Simulation summary

Within r²SCAN, Li$_3$Ti$_4$O$_9$ in Cm is found to have a mass per unit volume of 3.72 g cm⁻³, a formation energy with respect to competing phases of 40 meV per atom, an atomization energy per atom of 6.07 eV/atom and an electronic DOS g(E$_F$) of 0.22 per eV per atom.
Within r2SCAN+rVV10, CsBeSbSe$_3$ in Cmc2$_1$ is found to have a mass per unit volume of 4.84 g cm⁻³, a formation energy with respect to competing phases of 54 meV per atom and an atomization energy per atom of 3.42 eV/atom.
Within r2SCAN+rVV10, PdSCl$_2$ in P$\bar{1}$ is found to have a mass per unit volume of 3.91 g cm⁻³, a formation energy with respect to competing phases of 14 meV per atom and an atomization energy per atom of 3.07 eV/atom.
Cs$_2$Ag$_2$GeS$_4$ in Fddd was studied in r2SCAN+rVV10, where its mass per unit volume equals 4.03 g cm⁻³, its formation energy with respect to competing phases equals 100 meV per atom and its atomization energy per atom equals 3.42 eV/atom.
Within PBE, CsUO2(PO4) in P4/nmm is found to have a mass per unit volume of 4.37 g cm⁻³, a formation energy with respect to competing phases of -40 meV per atom and an atomization energy per atom of 5.95 eV/atom.
Within r²SCAN, RbMgF$_3$ in P6$_3$/mmc is found to have a mass per unit volume of 3.88 g cm⁻³, a formation energy with respect to competing phases of 21 meV per atom and an atomization energy per atom of 4.54 eV/atom.
Within r2SCAN+rVV10, LaNiSb in P6$_3$/mmc is found to have a mass per unit volume of 7.52 g cm⁻³, a formation energy with respect to competing phases of 45 meV per atom, an atomization energy per atom of 4.95 eV/atom and an electronic DOS g(E$_F$) of 0.33 per eV per atom.
Within r²SCAN, hexagonal LaCl3 in P63/m is found to have a mass per unit volume of 3.77 g cm⁻³, a formation energy with respect to competing phases of -450 meV per atom and an atomization energy per atom of 4.75 eV/atom. In the lab, it shows a density of 3842 kg/m³ (298 K) and a cohesive energy of 4.84 eV per atom (heats of formation).
Within PBE, Lu3O3(BO3) in P63/m is found to have a mass per unit volume of 7.50 g cm⁻³ and an atomization energy per atom of 6.95 eV/atom.
NbBr$_5$ in C2/m was studied in r2SCAN+rVV10, where its mass per unit volume equals 4.45 g cm⁻³, its formation energy with respect to competing phases equals -105 meV per atom and its atomization energy per atom equals 3.37 eV/atom. As measured, NbBr5 (orthorhombic) has a density of 4.36 g/cm³ (directly measured density).
La$_7$Ni$_2$B$_4$C$_7$ in I4/mmm was studied in r²SCAN, where its mass per unit volume equals 6.16 g cm⁻³, its atomization energy per atom equals 6.13 eV/atom and its electronic DOS g(E$_F$) equals 0.29 per eV per atom.
Cs2NiPdF6 in Fm-3m was studied in r2SCAN+U, where its mass per unit volume equals 5.79 g cm⁻³ and its formation energy with respect to competing phases equals 25 meV per atom.
LaB$_2$O$_4$Cl in P$\bar{1}$ was studied in PBE, where its mass per unit volume equals 3.88 g cm⁻³, its formation energy with respect to competing phases equals -5 meV per atom and its atomization energy per atom equals 6.55 eV/atom.
Within r²SCAN, CoAsS in P2$_1$3 is found to have a mass per unit volume of 6.41 g cm⁻³, a formation energy with respect to competing phases of 12 meV per atom and an atomization energy per atom of 3.99 eV/atom. Measurements on CoAsS (P213) find a density of 6330 kg/m³ (cobaltite).
Within PBEsol, YPt2Si2 in P4/nmm is found to have a mass per unit volume of 10.53 g cm⁻³ and an electronic DOS g(E$_F$) of 0.48 per eV per atom.
ScTiRu$_2$ in Fm$\bar{3}$m was studied in r²SCAN, where its mass per unit volume equals 8.03 g cm⁻³, its formation energy with respect to competing phases equals 23 meV per atom, its atomization energy per atom equals 6.03 eV/atom and its electronic DOS g(E$_F$) equals 0.50 per eV per atom.
UXeF9 in P-1 was studied in r2SCAN+D4, where its mass per unit volume equals 5.13 g cm⁻³ and its formation energy with respect to competing phases equals 90 meV per atom.
zircon-type NdVO$_4$ was studied in r2SCANh, where its mass per unit volume equals 4.97 g cm⁻³.
MgTiCu$_2$ in P4/mmm was studied in r²SCAN, where its mass per unit volume equals 5.57 g cm⁻³, its formation energy with respect to competing phases equals 48 meV per atom, its atomization energy per atom equals 3.62 eV/atom and its electronic DOS g(E$_F$) equals 0.53 per eV per atom.
Hg$_2$PCl$_2$ in C2/m was studied in r2SCAN+rVV10, where its mass per unit volume equals 7.09 g cm⁻³, its formation energy with respect to competing phases equals -30 meV per atom and its atomization energy per atom equals 2.16 eV/atom.
RuAsSe in P2$_1$3 was studied in r²SCAN, where its mass per unit volume equals 7.86 g cm⁻³, its atomization energy per atom equals 4.17 eV/atom and its electronic DOS g(E$_F$) equals 0.82 per eV per atom. In experiments on RuAsSe (arsenopyrite type, P21/c), the density is 8.11 g/cm³ (298 K, X-ray density).
Mn$_3$B in P6$_3$22 was studied in r²SCAN, where its mass per unit volume equals 5.88 g cm⁻³, its formation energy with respect to competing phases equals 257 meV per atom, its atomization energy per atom equals 3.95 eV/atom and its electronic DOS g(E$_F$) equals 0.58 per eV per atom.
Zr2SBr2 in R3m was studied in r2SCAN+rVV10, where its mass per unit volume equals 5.67 g cm⁻³, its formation energy with respect to competing phases equals -11 meV per atom, its atomization energy per atom equals 5.28 eV/atom and its electronic DOS g(E$_F$) equals 0.04 per eV per atom.
LuCoGe$_2$ in Cmcm was studied in r²SCAN, where its mass per unit volume equals 9.32 g cm⁻³, its formation energy with respect to competing phases equals 51 meV per atom, its atomization energy per atom equals 4.72 eV/atom and its electronic DOS g(E$_F$) equals 0.40 per eV per atom.